Calculated properties

methylated amorphous SiO₂ with 2.8 × 10¹⁴ Si-CH₃/cm² and 1.4 × 10¹⁴ OH/cm² (SiOCH model), reaction O-H* + MoO2Cl2 → O-MoO2Cl* + HCl at a full inhibitor layer of acetic acid (bound by AcOH + OH* → C2H3O2* + H2O; 0.7 per nm²), 1.45 nm² surface unit cell, gas-phase pressure of 10 Pa / transition-state theory on r2SCAN+rVV10 (remark: not checked against measurements; one patch of a glass that a learned potential made; the slab may have a lower form; with estimated vibrations) / Arrhenius activation energy at 400 °C, relative to the adsorbed state 1.10 eV / lg(A/s⁻¹) for the forward reaction of the adsorbed reactant, T = 400 °C 12.5 / log10[k(400 °C)/s⁻¹] for the adsorbed precursor state reacting 4.3 / log10 of the reverse rate constant in s⁻¹ at 400 °C 8.8 / activation energy from the local Arrhenius slope for gaseous product desorption at 400 °C 0.27 eV / log10(A_des / s⁻¹) for the gaseous product at 400 °C 14.9